C segregated at the Σ5 (210)[001] symmetric tilt grain boundary in bcc Mo, solute concentration at the boundary of 1 atom/0.89 nm²
functional: GGA-PBEsol
remark: the same calculation in r2SCAN missed its lab check
segregation energy at the most stable site, relative to an interstitial site in bulk Mo (negative = favorable segregation): -2.34 eV